Computed values

| Crystal | Case | Method | Remark | IR intensity per cell with the field normal to the surface [km/mol] |
|---|---|---|---|---|
| amorphous SiO2 with a surface OH density of 4.1 nm⁻² | band of the Si-O stretch of OH bonded to Si (the lower in wavenumber of 2 such; 2 modes per cell) at the reacting site after the step O-H* + SiMe3(OEt) → O-SiMe2(OEt)* + CH4, 1.5 nm² surface cell | r2SCAN+rVV10 | not checked against measurements; one small patch, and a learned potential made the glass; the product may have lower forms | 36 |
| amorphous InGaZnO4 with a surface OH density of 6.9 nm⁻² | band of the bend of OH bonded to Ga and In (the higher in wavenumber of 2 such; one mode per cell) at the reacting site after the step O-MoO2Cl* + H2O → O-MoO2(OH)* + HCl (earlier: MoO2Cl2 binds at O-H and loses Cl as HCl), 1.2 nm² surface cell | r2SCAN+rVV10 | not checked against measurements; one small patch, and a learned potential made the glass; the product may have lower forms | 1.2 |
| Si(100)-(2×1), with one NH2 and one H on each dimer, and every NH2 on the same side of the row | band of the antisymmetric C-H stretch of CH3 bonded to N (the lower in wavenumber of 2 such; 3 modes per cell) at the reacting site after the step N-H* + Hf(NEtMe)4 → N-Hf(NEtMe)3* + HNEtMe, 1.2 nm² cell | r2SCAN+rVV10 | not checked against measurements; the product may have lower forms | 36 |
| β-Si3N4(0001) with 6.0 NH2 and 6.0 NH per nm² | band of the rock of NH2 bonded to two Si (one mode per cell) at the reacting site after the step N-MoF5* + N2H4 → N-MoF4(NHNH2)* + HF (earlier: MoF6 binds at N-H and loses F as HF; one surface proton had also moved), 1.5 nm² cell | r2SCAN+rVV10 | not checked against measurements; the product may have lower forms; less sure, as it couples to atoms that were held | 14 |